Computed values

| Compound | Case | Method | Remark | Result |
|---|---|---|---|---|
| SiO2 on Si(111) | Si atom (bonded to 4 Si at 2.36 to 2.53 Å; 4.2 Å from the defect's centre; 7.1 Å into the Si from the interface) at interstitial H (charge -1; 8.5 Å into the Si from the interface) in a stack | PBEsol ΔSCF on HSE06 geometries | atoms' shifts narrowly missed their lab check; one small model of the interface; the frozen core made Si's shifts 12% too large in test molecules | Si 2p XPS chemical shift from the mean binding energy inside the defect-free silicon -0.66 eV; initial-state Si 2p CLS vs. the mean line of the defect-free Si interior -0.57 eV; final-state relaxation part of the Si 2p chemical shift vs. the average line inside defect-free silicon -0.09 eV |
| nitrided SiO2 layer on the basal faces of 4H-SiC | Si atom (bonded to 2 O at 1.64 to 1.66 Å, 1 N at 1.80 Å and 1 Si at 2.58 Å; 1.5 Å from the defect's centre; 2.6 Å into the amorphous SiO2 from the interface at the Si face (0001) of 4H-SiC) at an O vacancy (charge 0; 3.9 Å into the amorphous SiO2 from the interface at the Si face (0001) of 4H-SiC) in a stack | PBEsol ΔSCF on HSE06 geometries | atoms' shifts narrowly missed their lab check; one small model of the interface; the frozen core made Si's shifts 12% too large in test molecules | Si 2p CLS vs. the same atom with the defect absent -0.64 eV; initial-state component of the Si 2p CLS vs. the same atom in the defect-free cell -0.07 eV; final-state component of the Si 2p CLS vs. the same atom in the defect-free cell -0.57 eV |